DFT results

With DFT-LDA, we obtain for the perovskite modification of SrZrO₃ (orthorhombic Pnma film, (110) epitaxy, isotropic in-plane strain -2%, pseudocubic axes b ≥ a) (remark: not checked against measurements) a lattice constant a of 4.056 Å, a lattice constant b of 4.056 Å, a lattice constant c of 3.974 Å, a volume per formula unit of 65.31 Å³, a mean bond angle at the anions that join octahedra of 153.1 degrees and a largest deviation of a cell angle from 90° of 2.3 degrees.

With r2SCAN+rVV10 on rescaled r2SCAN geometries, we obtain for N trapped at a vacancy in Ti (P63/mmc) (N next to 6 Ti, including the vacancy's formation, N taken from N2 gas) (remark: not checked against measurements; a site further from the vacancy may bind it more) a solution energy (without zero-point energy) of -1.82 eV and a solution energy (with zero-point energy from r2SCAN) of -1.80 eV.

With LAK on r2SCAN geometries, we obtain for an O vacancy holding one H (charge 0; as H on metal; the missing O was bonded to 3 In and 1 Ga; nearest metals In at 2.1 Å, In at 2.4 Å, Ga at 2.6 Å, In at 3.0 Å and In at 3.0 Å) in In-Ga-Zn oxide (amorphous, 4:1:1 metal atomic ratio) (remark: not checked against measurements; a learned potential made the glass; this form is never the stable one in HSE06) a standard deviation of the whole ESR pattern from In, Ga and H hyperfine splittings of 81.6 mT, a standard deviation of the whole ESR pattern from In, Ga and H hyperfine splittings (without the nucleus that adds most) of 30.8 mT and a participation ratio of the spin (as a share of a cell of about 170 atoms) of 0.038.

With r2SCAN+rVV10//rev-vdW-DF2, we obtain for the step c-[CH(SiH)CHCHCHCH](ad) → c-[CH(Si)CHCHCHCH](ad) + H(ad) on the Si-terminated (011) facet of PtSi (b < a < c) (remark: not checked against measurements) a reaction energy (each species adsorbed separately) of -0.28 eV.

With rev-vdW-DF2//r2SCAN+rVV10, we obtain for the reaction O(surface) + 2 HBr(g) → 2 Br(surface) + H2O(g) on initially bare amorphous InGaZnO4, after replacing 1.7 O per nm² by 2 Br each (1.16 nm² cell) (remark: not checked against measurements; one patch of a glass that a learned potential made) a mean reaction energy (from zero up to this coverage) of -2.86 eV and a mean reaction energy (from 0.9 per nm² up to this coverage) of -2.66 eV.

With RPBE//rev-vdW-DF2, we obtain for B82-Zr2Al (P63/mmc) a harmonic enthalpy of formation at 298 K of -0.355 eV/atom.

Calculations on Cd on Si's site in diamond cubic Si (Fd-3m) (charge -1, spin 1/2, about Cs symmetry, nucleus: Cd with 4 Si at 2.48 to 2.61 Å, part of the defect, 2.61 Å from the atom with the most spin) with DD-PBE0 on HSE06 geometries (remark: sensitive to the k-mesh; the isotropic part lacks core polarization) yield an isotropic ¹¹¹Cd hyperfine coupling a of 94.4 MHz and an axial ¹¹¹Cd hyperfine coupling b (A∥ = a + 2b) of -65.2 MHz.

Calculations on Sc on Ga's site next to interstitial H in wurtzite GaN (P63mc) (charge -1, Cs symmetry) with RPBE at r2SCAN's lattice yield a mean distance from H to 2 Ga neighbours (for the defect's H) of 1.866 Å.

With r2SCAN+rVV10, we obtain for the reaction Hf(NMe2)4 → HfC8H24N4(H)* (in which the surface's O-H bond parts, with what it took from the surface in brackets; Hf(NMe2)4 = tetrakis(dimethylamido)hafnium) at a full inhibitor layer of 1,3-dimethylimidazol-2-ylidene (bound by IMe + H* → C5H9N2*; 0.8 per nm²) on amorphous HfO₂ with 6.7×10¹⁴ OH/cm² (supercell area of 1.19 nm²) (remark: not checked against measurements; crowded by its periodic images; one patch of a glass that a learned potential made) an activation barrier (from the adsorbed state) of 0.82 eV.

Calculations on HNiPr₂ on α-cristobalite SiO₂(101) with 4.9 single silanols per nm² (associative (non-dissociative) adsorption at 0.61 nm⁻²) with RPBE-D3//r2SCAN+rVV10 (remark: the same calculation in r2SCAN+rVV10 missed its lab check) yield an adsorption energy (negative if bound) of -0.97 eV.

With PBEsol + Landauer transport, we obtain for the F-doped Σ19 (116)[11̄0] symmetric tilt grain boundary of bcc Mo (interstitial dopant, areal concentration 3.27×10¹⁸ m⁻²) (remark: the same calculation in r2SCAN missed its lab check on pure metals' clean boundaries; the solute changed the boundary's structure; may not be converged) a specific resistance added to the clean boundary's of 0.095 fΩ m², a specific resistance of 0.915 fΩ m², a mean electron reflection probability of 53.8 % and a Landauer conductance per area of 0.5883 ×10¹⁵ S/m².

With r2SCAN meta-GGA, we obtain for Hf₀.₅Zr₀.₅O₂ in the polar orthorhombic phase (space group Pca2_1, No. 29) with uncompensated V_O on 3.12% of O sites ((001) epitaxial film, 0% biaxial strain, alloy modeled by one Hf₁₆Zr₁₆O₆₂ SQS) (remark: not checked against measurements) a lattice constant a of 5.261 Å, a lattice constant b of 5.052 Å and a lattice constant c of 5.060 Å.

With DFT-LDA, we obtain for a SrTiO₃/BaZrO₃ superlattice (perovskite structure, (001) orientation) (2 and 2 cation planes in turn, stress-free, space group Pc, pseudocubic axes a ≤ b) (remark: the same calculation in r2SCAN+rVV10 missed its lab check; the cell is polar, so this may be a frozen ferroelectric's response; omits the quantum motion that keeps real SrTiO3 non-polar) a soft-mode frequency along a of 144 cm-1, a soft-mode frequency along b of 144 cm-1, a soft-mode frequency along c of 186 cm-1, a soft-mode share of the ionic permittivity along a of 0.08, a soft-mode share of the ionic permittivity along b of 0.08 and a soft-mode share of the ionic permittivity along c of 0.31.

With r2SCAN+rVV10//rev-vdW-DF2, we obtain for cyclo[CH₂CH₂CH₂CH₂CHCH]* ⟶ cyclo[CH₂CH₂CH₂CHCHCH]* + H* on Al₃Ti(110) with Al termination (remark: the same calculation in rev-vdW-DF2 missed its lab check) an activation barrier from the adsorbed reactant of 1.15 eV and an energy of the transition state relative to the gas-phase reactant of 0.56 eV.

With BEEF-vdW on rescaled rev-vdW-DF2 geometries, we obtain for H out-diffusion at the stepped Ir(211) surface (H areal density 1.4 nm⁻², from the energetically preferred site 2.15–4.3 Å below the surface to that in the top 2.15 Å) an overall barrier (without zero-point energy) of 0.33 eV.

Calculations on a shorted PbTiO₃-based FeCAP (P4mm phase, (001) orientation) with Pt(001) electrodes (9 cation planes thick, ending in TiO2, fcc Pt strained to fit the film, abrupt single-domain model) with LDA on r2SCAN+rVV10 geometries (remark: the same calculation in HSE06 missed its lab check; the film is so thin that its interfaces distort its middle; a band edge is near the Fermi level in r2SCAN+rVV10, so carriers may spill into the film) yield an electron barrier (interface that the polarization points away from) of 0.54 eV, an electron barrier (interface that the polarization points toward) of -0.07 eV, a hole barrier (interface that the polarization points away from) of 1.06 eV and a hole barrier (interface that the polarization points toward) of 1.67 eV.